First-principles data

Compound  Space group  Theory  Remark  Energy of mixing from RbIr2As2 and RbFe2As2 in the I4/mmm structure [meV/atom]
tetragonal RbFeIrAs<sub>2</sub>  I-4m2  LDA  doubtful  6.743